Simulation summary

With LAK with a full core hole on r²SCAN geometries, we obtain for an O atom (neighbours Ga at 1.83 Å (which has 4 O), Zn at 2.00 Å (4 O), In at 2.08 Å (5 O)) in amorphous InGaZnO4 of low density (4.75 g/cm³) (defect-free, quenched sample 1, 1 eV broadening, energy scale calibrated to ZnO's measured peak) (remark: not checked against measurements; a learned potential made the glass) an oxygen K-edge photoabsorption cross section at peak 1 of 3 of 1.05 Mb, a σ_peak (O K-edge, 2nd of 3 peaks) of 0.57 Mb and a maximum cross-section of the 3rd of 3 peaks in the O K-edge absorption spectrum of 0.41 Mb.